Simulation summary

[WC] K8TeSe3 (Pm-3m) (remark: doubtful: it includes the strain energy of another functional's geometry): ΔE_mix vs. Fm-3m K2Te and Fm-3m K2Se = 6.306 meV atom⁻¹